When the reaction Ni(Me-amd)* → Ni(CH3NC(CH3)NCH2)* + H* on Al/Ni-terminated NiAl(110) (Me-amd: N,N'-dimethylacetamidinate) is calculated with harmonic transition-state theory on optB88-vdW//rev-vdW-DF2 (remark: the same calculation in rev-vdW-DF2 missed its lab check on barriers), the log₁₀ of the forward rate constant kf (s⁻¹) at 200 °C is 1.0, the log₁₀ of the forward rate constant kf (s⁻¹) at 300 °C is 3.1, the log₁₀ of the forward rate constant kf (s⁻¹) at 400 °C is 4.5 and the log10(k_rev/s⁻¹) at 300 °C, per site at unit coverages is 6.5. We ran optB88-vdW//r2SCAN+rVV10 on SiH3Cl adsorbed on methylated a-SiO2 representing SiOCH, with surface densities of 2.8 nm⁻² for Si-CH3 and 1.4 nm⁻² for OH (1.45 nm² cell) (remark: not checked against measurements; one patch of a glass that a learned potential made; the slab may have a lower form) and found that its adsorption energy for molecular (undissociated) adsorption, negative if favorable is -0.58 eV. We ran ωB97M-V//r2SCAN+rVV10 on AlCl3 adsorbed on F-terminated Si(111), with one F on each top Si atom (coverage 0.87 per nm², intact) (remark: not checked against measurements; an idealized termination; counts from the monomer, though the vapour can be largely dimers) and found that its E_slab+ads − E_slab − E_ads,free is -0.59 eV. When the aqueous oxidation of the Ge-H bond of GeH(GeH3)2-H (a cluster model of germanium) by H2O2 with HF (3 further explicit waters, etchant at 1 mol/L, its parts already together, one-step oxidation) is calculated with LC-ωPBE-D3(BJ)/SMD//B3LYP-D4 (remark: this method missed its lab check; B3LYP-D4 and ωB97M-V disagree, so the saddle may be misplaced; ωB97M-V's barriers for Ge and SiGe are far above those from measured etch rates), the Gibbs energy of activation at 25 °C taken as the largest increase from the reactants or any preceding minimum is 164.0 kJ mol⁻¹ and the log10 of the per-bond transition state theory rate in s⁻¹ at 25 °C with 1 M preformed etchant complex is -15.9. When Zn and Si co-doped wurtzite AlN (16.7% and 16.7% of cation sites, respectively) (stress-free, one quasi-random Al32Zn8Si8N48 cell) is calculated with DFT (r2SCAN) (remark: the same calculation in r2SCAN+rVV10 missed its lab check), the k_t² is 3.8 %. When a Ruddlesden-Popper Sr2TiO4 supercell (4 f.u.) in which Ca replaces 4 of the Sr atoms (lowest arrangement found, stress-free, space group P-421m, the ideal Ruddlesden-Popper cell's axes a ≤ b, single domain at 0 K and fixed strain) is calculated with DFT (PBEsol) (remark: the same calculation in r2SCAN+rVV10 missed its lab check), the average static dielectric constant is 58.0, the static k-value in the a direction is 77.1, the b-axis static k value is 77.1 and the zero-frequency relative permittivity for E ∥ c is 19.8. When Zr_Y in YAG (YAG) is calculated with hybrid DFT (HSE06) (remark: this method missed its lab check), the highest stable charge state is 1 e. We ran DFT (r2SCAN) on interstitial Cu in amorphous Ni55W45 (relaxed from the largest voids, mean over sites) (remark: a learned potential made the glass) and found that its Bader charge of Cu at rest is -0.22 e, its volume of the Bader basin of Cu at its resting site is 11.5 Å³, its Cu magmom, relaxed site is 0.0 μ_B and its shortest interatomic distance from Cu after relaxation is 2.35 Å.